Computed values

DFT (r2SCAN) predicts that ScO2 (C2/m) has a hole mass (at 2° from a) of 1.6 m_e, a hole mass (along b) of 2.6 m_e and a hole mass (at 2° from the normal to the ab plane) of 13 m_e.

DFT (r2SCAN) gives CsIr(PO4)2 (C2/m) a hole mass (along b) of 5.3 m_e and a hole mass (along a) of 7.4 m_e.

r2SCAN+rVV10 gives K3Y3TiSe8 (R-3m) a hole mass (in the ab plane) of 0.46 m_e and a hole mass (along c) of 7.0 m_e.

r2SCAN+rVV10 gives KNa2TlCl6 (R3) a hole mass (in the ab plane) of 18 m_e and a hole mass (along c) of 34 m_e.

r2SCAN+U predicts that Mg6ZnVO8 (P4/mmm) has a hole mass (in the ab plane) of 3.8 m_e.

r2SCAN+rVV10 gives RbBaAs (Pnma) a hole mass (along b) of 0.84 m_e, a hole mass (along c) of 1.3 m_e and a hole mass (along a) of 2.6 m_e.

r2SCAN+U gives VW3(PO4)6 (P1) a hole mass (at 8° from [101]) of 19 m_e, a hole mass (at 6° from the normal to the ac plane) of 25 m_e and a hole mass (at 6° from [10−1]) of 49 m_e.

r2SCAN+rVV10 gives KCaTbBr6 (P-31c) a hole mass (in the ab plane) of 14 m_e and a hole mass (along c) of 1.3 m_e.